W deposition on an W(110) substrate by thermal ALD with sequential exposures to WOF4 and then SiH(CH3)3 (doses: 10 Pa for 2 s then 100 Pa for 10 s, with 5 s purges) was studied in a mean-field microkinetic model on optB88-vdW//rev-vdW-DF2 (worse than guessing on published processes) (remark: this model missed its lab check; saturation is unsure, as dense layers rebuild the surface; no growth of W, with solid C favoured; that may be false, as this functional puts deposition too far uphill; the outcome rests on a by-product's vapour pressure, which is very unsure), where its net growth per cycle (GPC) of W at 200 °C equals 0.00 atoms/nm².